First-principles data

- theta-CuAl2 (space group I4/mcm), dilute Sc solute: r²SCAN (remark: it replaces Al) heat of solution at saturation 1.19 eV, change of volume 7.5 Å³ per solute atom
- η2-CuAl (space group C2/m), dilute Pt impurity: r²SCAN (remark: it replaces Cu) heat of solution at saturation 0.28 eV, change of volume 5.0 Å³ per solute atom